r2SCAN+rVV10 gives Ag3TiSe4 in P-43m a C_abs/V of a small sphere in water (400–700 nm) of 5.7 μm²/μm³ and a C_abs/V of a small sphere in water (700–1350 nm) of 3.9 μm²/μm³. r²SCAN predicts that Pd6InSb in P4/mmm has a Re εr at 633 nm wavelength of -9.5 and an imaginary permittivity ε″ at 633 nm of 34.